First-principles data

| Compound | Space group | Theory | Density [g/cm³] | Energy above competing phases [meV/atom] | Cohesive energy [eV/atom] | States at Fermi level [per eV per atom] |
|---|---|---|---|---|---|---|
| rhombohedral Ti5Ga2C3 | R-3m, rhombohedral | r²SCAN | 5.32 | 0 | 6.09 | 0.29 |